formula; space group; functional; result
TlUVO6; C2, no. 5; DFT (r2SCAN); "U 5f electron count per atom (filled states) 2.6; occupied U 5f band centre relative to the VBM -1.83 eV; V 3d electron count per atom (filled states) 2.9; occupied V 3d band centre relative to the VBM -3.37 eV; O 2p electron count per atom (filled states) 4.6; occupied O 2p band centre relative to the VBM -2.41 eV"
NaCaHCl2; P4/nmm, no. 129; DFT (r2SCAN); "H 1s electron count per atom (filled states) 1.7; occupied H 1s band centre relative to the VBM -0.91 eV; Cl 3p electron count per atom (filled states) 5.8; occupied Cl 3p band centre relative to the VBM -1.91 eV"
C16H13BrFN3O2S; P-1, no. 2; r²SCAN+rVV10; "N 2p electron count per atom (filled states) 3.3; occupied N 2p band centre relative to the VBM -4.23 eV; S 3p electron count per atom (filled states) 1.5; occupied S 3p band centre relative to the VBM -7.51 eV; Br 4p electron count per atom (filled states) 5.1; occupied Br 4p band centre relative to the VBM -2.81 eV"
C4H6N2OS; P212121, no. 19; r²SCAN+rVV10; "N 2p electron count per atom (filled states) 3.6; occupied N 2p band centre relative to the VBM -5.02 eV; S 3p electron count per atom (filled states) 2.7; occupied S 3p band centre relative to the VBM -5.06 eV"
NaLaMgPoO6; P21/m; DFT (r2SCAN); "O 2p electron count per atom (filled states) 5.0; occupied O 2p band centre relative to the VBM -1.72 eV"
Ba6As2PO; P21/c; r²SCAN+rVV10; "P 3p electron count per atom (filled states) 4.8; occupied P 3p band centre relative to E_F -1.89 eV; O 2p electron count per atom (filled states) 5.3; occupied O 2p band centre relative to E_F -3.83 eV"
HfPdAgIn; F-43m, no. 216; DFT (r2SCAN); "Hf 5d electron count per atom (filled states) 3.0; occupied Hf 5d band centre relative to E_F -2.53 eV; Pd 4d electron count per atom (filled states) 9.2; occupied Pd 4d band centre relative to E_F -3.51 eV; Ag 4d electron count per atom (filled states) 9.7; occupied Ag 4d band centre relative to E_F -5.76 eV"
Co14NiPd; Amm2; DFT (r2SCAN); "Co 3d electron count per atom (filled states) 7.8; occupied Co 3d band centre relative to E_F -2.73 eV; Ni 3d electron count per atom (filled states) 8.8; occupied Ni 3d band centre relative to E_F -2.37 eV; Pd 4d electron count per atom (filled states) 9.3; occupied Pd 4d band centre relative to E_F -4.22 eV"
LiTlInI3; P21/m, no. 11; r²SCAN+rVV10; "I 5p electron count per atom (filled states) 5.4; occupied I 5p band centre relative to the VBM -2.14 eV"
Cs2HgS2; Pbam, no. 55; r²SCAN+rVV10; "Cs 5p electron count per atom (filled states) 6.0; occupied Cs 5p band centre relative to the VBM -7.84 eV; Hg 5d electron count per atom (filled states) 9.9; occupied Hg 5d band centre relative to the VBM -6.57 eV; S 3p electron count per atom (filled states) 5.2; occupied S 3p band centre relative to the VBM -1.05 eV"
Sr5Rh2Ag; I4/mcm; DFT (r2SCAN); "Rh 4d electron count per atom (filled states) 9.0; occupied Rh 4d band centre relative to E_F -1.58 eV; Ag 4d electron count per atom (filled states) 9.9; occupied Ag 4d band centre relative to E_F -4.89 eV"
Pd3CuGa2; Ibam; DFT (r2SCAN); "Pd 4d electron count per atom (filled states) 9.3; occupied Pd 4d band centre relative to E_F -3.08 eV; Cu 3d electron count per atom (filled states) 9.7; occupied Cu 3d band centre relative to E_F -2.84 eV; Ga 4s electron count per atom (filled states) 1.2; occupied Ga 4s band centre relative to E_F -6.85 eV"
La7In3N2; Cmmm; DFT (r2SCAN); "In 5p electron count per atom (filled states) 2.1; occupied In 5p band centre relative to E_F -1.32 eV; N 2p electron count per atom (filled states) 3.9; occupied N 2p band centre relative to E_F -3.16 eV"
Ca2Co5Ge4; Fmmm, no. 69; DFT (r2SCAN); "Co 3d electron count per atom (filled states) 8.0; occupied Co 3d band centre relative to E_F -1.96 eV; Ge 4s electron count per atom (filled states) 1.5; occupied Ge 4s band centre relative to E_F -9.33 eV; Ge 4p electron count per atom (filled states) 3.2; occupied Ge 4p band centre relative to E_F -3.66 eV"
YSbTe; P4/nmm; r²SCAN+rVV10; "Y 4d electron count per atom (filled states) 2.0; Sb 5s electron count per atom (filled states) 1.7; occupied Sb 5s band centre relative to E_F -9.18 eV; Sb 5p electron count per atom (filled states) 3.4; Te 5s electron count per atom (filled states) 1.7; occupied Te 5s band centre relative to E_F -10.76 eV"
RaBi6O4(PO4)4; P-1; DFT (r2SCAN); "Bi 6s electron count per atom (filled states) 1.8; occupied Bi 6s band centre relative to the VBM -7.83 eV; Bi 6p electron count per atom (filled states) 1.3; occupied Bi 6p band centre relative to the VBM -3.56 eV; P 3p electron count per atom (filled states) 1.0; occupied P 3p band centre relative to the VBM -4.84 eV"